Simulation summary

With DD-r2SCANH, we obtain for a Se-for-Cl substitution in Rb2ZrClBr5 in #107 (1/4 substitution) a net spin moment of the cell of 1 μB and a largest spin moment on one atom of 0.518 μB.
With HSE06+D3(BJ), we obtain for As substituting for Se (site 3 of 3) in In4Se3S in P63mc (1 in 18) (remark: doubtful) a net spin moment of the cell of 1 μB.
Calculations on a Fe-for-Al substitution (next to 4 P) in In3Al2NP4 in #8 (1/6 substitution) with MS-B86bl (remark: doubtful: the moment doesn't fit the electron count, so bands are partly filled on this k-mesh) yield a net spin moment of the cell of 4.876 μB and a largest spin moment on one atom of 3.536 μB.
Calculations on a Fe-for-Sn substitution in Zn2SnSiN4 in #82 (1/5 substitution) with PBEsol+SOC (remark: doubtful: the moment doesn't fit the electron count, so bands are partly filled on this k-mesh) yield a net spin moment of the cell of 1.349 μB, a largest spin moment on one atom of 1.208 μB and a largest orbital moment on one atom, in size of 0.040 μB.
Calculations on a neutral Pb interstitial in K2PbCr2O8 in #166 (26-atom supercell) with PBEsol+U yield a net spin moment of the cell of 2 μB and a largest spin moment on one atom of 1.120 μB.
Calculations on a Se-for-O substitution (site 6 of 8) in V3GaO8 in #1 (1/24 substitution) with HSE06 hybrid DFT yield a net spin moment of the cell of 6 μB.
Calculations on an Ag-for-Fe substitution (site 1 of 6) in Fe6CoNi3 in #99 (8.33% Ag doping) with r2SCAN meta-GGA yield a net spin moment of the cell of 40.42 μB and a largest spin moment on one atom of 3.108 μB.
Calculations on Pb substituting for Ag in alpha-AgGaO2 in R-3m (1 in 7) with DFT-LDA (remark: doubtful) yield a net spin moment of the cell of 0.161 μB and a largest spin moment on one atom of 0.027 μB.
Calculations on a Mo-for-Ga substitution (4-fold site) in α-Ga4GeO8 (8.33% Mo doping) with r2SCAN+rVV10 yield a net spin moment of the cell of 1.014 μB and a largest spin moment on one atom of 0.604 μB.
With HSE12, we obtain for a Mg-for-Li substitution in K5LiSb2 in #166 (1/4 substitution) (remark: doubtful) a net spin moment of the cell of 1 μB.
Calculations on a Se-for-Br substitution (2-fold site) in CsBr3 in #166 (1/24 substitution) with OFR2 yield a net spin moment of the cell of 1 μB and a largest spin moment on one atom of 0.417 μB.
With BLYP, we obtain for a neutral Sc-on-Tl antisite defect (site 2 of 2) in RbScTl2I6 in #146 (30-atom supercell) a net spin moment of the cell of 2 μB and a largest spin moment on one atom of 0.566 μB.
With DFT (PBEsol), we obtain for a neutral Mn-site vacancy in Rb2MnF5 in #123 (32-atom supercell) (remark: doubtful: the moment doesn't fit the electron count, so bands are partly filled on this k-mesh) a net spin moment of the cell of 1.528 μB and a largest spin moment on one atom of 3.024 μB.
With r2SCAN+rVV10, we obtain for Si substituting for Se in wurtzite MgSe in P63mc (1 in 36) a net spin moment of the cell of 2 μB and a largest spin moment on one atom of 0.758 μB.
With r2SCAN-L, we obtain for a neutral Ca-on-Co antisite defect in double perovskite Ca2CoTeO6 (40-atom supercell) a net spin moment of the cell of 9 μB and a largest spin moment on one atom of 2.618 μB.
With WC, we obtain for a N-for-O substitution (site 3 of 3) in double perovskite Ca2NiWO6 (1/24 substitution) a net spin moment of the cell of 7.002 μB and a largest spin moment on one atom of 1.541 μB.
With rVV10, we obtain for a P-for-S substitution (site 5 of 8) in TiSnPt2S8 in #156 (1/32 substitution) (remark: doubtful) a net spin moment of the cell of 0.115 μB and a largest spin moment on one atom of 0.020 μB.
With HSEsol, we obtain for Lu substituting for Hf in HfVS4 in P-3m1 (1 in 6) a net spin moment of the cell of 5.759 μB and a largest spin moment on one atom of 1.234 μB.
With HSE06 hybrid DFT, we obtain for a Hg-for-Ga substitution in GaAlB2As4 in #38 (1/4 substitution) (remark: doubtful) a net spin moment of the cell of 0.000 μB and a largest spin moment on one atom of 0.000 μB.
With mBEEF, we obtain for a Ti-for-In substitution in InGa3As2Sb2 in #5 (1/4 substitution) a net spin moment of the cell of 1 μB and a largest spin moment on one atom of 0.994 μB.
Calculations on Se substituting for C in Mg2C in Fm-3m (1 in 16) with DFT (PBEsol) (remark: doubtful: the moment doesn't fit the electron count, so bands are partly filled on this k-mesh) yield a net spin moment of the cell of 0.815 μB and a largest spin moment on one atom of 0.005 μB.
Calculations on a neutral Tl-site vacancy (site 1 of 2) in Tl6SI4 in #128 (44-atom supercell) with DD-r2SCANH (remark: doubtful) yield a net spin moment of the cell of 1 μB.
Calculations on a neutral P vacancy in In3PAs2 in P63mc (36-atom cell) with r2SCAN meta-GGA (remark: doubtful) yield a net spin moment of the cell of 0.334 μB and a largest spin moment on one atom of 0.036 μB.
Calculations on a Sn-for-Nb substitution in NbOBrI2 in #5 (16.7% Sn doping) with DFT-LDA (remark: doubtful) yield a net spin moment of the cell of 0.001 μB and a largest spin moment on one atom of 0.000 μB.